| compound | system | functional | remark | result |
|---|---|---|---|---|
| cubic BN (F-43m) doped with Cd on 3.12% of the B sites (2.7×10²¹ cm⁻³) | neutral dopants arranged periodically, fixed undoped r2SCAN cell, without spin-orbit interaction | DFT (r2SCAN) | not checked against measurements; the valence band edge is ill-defined | calculated mean energy of the lowest minority-channel dopant-induced gap band relative to the valence-band maximum 0.32 eV; calculated lower band edge of the lowest impurity band in the minority-spin channel inside the gap, above the valence-band top 0.11 eV; calculated top of the lowest minority-spin impurity band in the gap above the valence band edge 0.88 eV; filling of the lowest minority-spin dopant-induced band in the energy gap 98 %; Cd-projected weight of the lowest spin-minority gap impurity band 24 %; share of the lowest minority-spin intragap impurity band carried by the host atoms adjacent to the Cd dopant 47 % |
| 3C-SiC (F-43m) with Zn on 3.12% of the Si sites (1.5×10²¹ cm⁻³) | periodic array of neutral dopants, at the undoped r2SCAN lattice, no spin-orbit coupling | DFT (r2SCAN) | not checked against measurements; its carriers are neither clearly free nor bound; the valence band edge is ill-defined | calculated mean energy of the lowest minority-channel dopant-induced gap band relative to the valence-band maximum 0.12 eV; calculated lower band edge of the lowest impurity band in the minority-spin channel inside the gap, above the valence-band top -0.09 eV; calculated top of the lowest minority-spin impurity band in the gap above the valence band edge 0.60 eV; filling of the lowest minority-spin dopant-induced band in the energy gap 92 %; Zn-projected weight of the lowest spin-minority gap impurity band 18 %; share of the lowest minority-spin intragap impurity band carried by the host atoms adjacent to the Zn dopant 41 % |
| cubic BN (F-43m) with Si on 1.56% of the N sites (1.3×10²¹ cm⁻³) | periodic array of neutral dopants, at the undoped r2SCAN lattice, site symmetry 3m, no spin-orbit coupling | LAK on r2SCAN geometries | not checked against measurements; another form is close in energy, and other methods may prefer it | calculated mean energy of the lowest minority-channel dopant-induced gap band relative to the valence-band maximum 1.72 eV; calculated lower band edge of the lowest impurity band in the minority-spin channel inside the gap, above the valence-band top 1.54 eV; calculated top of the lowest minority-spin impurity band in the gap above the valence band edge 1.94 eV; filling of the lowest minority-spin dopant-induced band in the energy gap 100 %; Si-projected weight of the lowest spin-minority gap impurity band 27 %; share of the lowest minority-spin intragap impurity band carried by the host atoms adjacent to the Si dopant 33 % |